DFT results

* monoclinic ZrO2(-111) hydroxylated to 4.5 bridging OH/nm², reaction O-H* + AlMe2(OiPr) → O-AlMe(OiPr)* + CH4 (first ligand exchange), computational cell spanning 1.33 nm^2: r2SCAN+rVV10 (remark: not checked against measurements; includes a rearrangement of the surface) reactant adsorption energy (negative if bound) -3.21 eV